## thermal ALD of Mo on Mo(110) from MoO2Br2, then HCHO, doses: 10 Pa for 2 s then 100 Pa for 10 s, with 5 s purges
a mean-field microkinetic model on optB88-vdW//rev-vdW-DF2 (worse than guessing on published processes) results
remark: this model missed its lab check; saturation is unsure, as dense layers rebuild the surface; no growth of Mo, with solid C favoured; that may be false, as this functional puts deposition too far uphill
net growth per cycle (GPC) of Mo at 100 °C: 0.00 atoms/nm²
net growth per cycle (GPC) of Mo at 200 °C: 0.00 atoms/nm²